DFT results

According to LDA on r2SCAN+rVV10 geometries, an m-Hf0.5Zr0.5O2 (-111) slab in vacuum (P21/c, 5 cation layers) (layered Hf/Zr ordering, 1 adsorbed HCl per face, 44 Å² surface cell) (remark: not checked against measurements; sensitive to the arrangement of H) has a magnitude of the difference between its faces' vacuum levels of 0.03 eV.

At the r2SCAN on r2SCAN+rVV10 geometries level, the 12-cation-layer α-Al2O3(10-10) slab (corundum, R-3c) in vacuum (orientation given for a 4.8 × 4.8 × 13.0 Å bulk cell, each surface carrying 3 adsorbed HCl per 62 Å²) (remark: not checked against measurements; sensitive to the arrangement of H) shows a magnitude of the difference between its faces' vacuum levels of 0.00 eV.

According to r2SCAN+rVV10, a free-standing (001) film of 6 cation layers cut from antipolar orthorhombic (Pbca) HfO2 (indexed on a 10.0 × 5.2 × 5.0 Å cell, with 2 × (O replaced by NH) on each face per 52 Å² cell) (remark: not checked against measurements; sensitive to the arrangement of H) has a magnitude of the difference between its faces' vacuum levels of 0.00 eV and a change in ionisation energy from the bare film (from the bulk band edge, mean of both faces) of -1.05 eV.

According to HSE06 on r2SCAN+rVV10 geometries, an isolated slab of 6 cation layers cleaved from bulk brookite TiO2 parallel to (100) (orientation given for a 9.2 × 5.4 × 5.1 Å bulk cell, each surface carrying 1 adsorbed HF per 28 Å²) (remark: not checked against measurements; sensitive to the arrangement of H) has a magnitude of the difference between its faces' vacuum levels of 0.00 eV and a change in ionisation energy from the bare film (from the bulk band edge, mean of both faces) of 0.21 eV.

According to r2SCAN on r2SCAN+rVV10 geometries, a T-phase (P42/nmc) ZrO2 (101) film with 3 layers of metal ions and vacuum on both sides (orientation given for a 3.6 × 3.6 × 5.2 Å bulk cell, each surface carrying 4 adsorbed H2O per 45 Å²) (remark: not checked against measurements; sensitive to the arrangement of H) has a magnitude of the difference between its faces' vacuum levels of 0.01 eV.

According to PBEsol on r2SCAN+rVV10 geometries, a free-standing (10-10) film of 6 cation layers cut from wurtzite (P63mc) AlN (2×1 cell, with 2 H2O taken up on each face per 31 Å² cell) (remark: not checked against measurements; sensitive to the arrangement of H) has a magnitude of the difference between its faces' vacuum levels of 0.00 eV.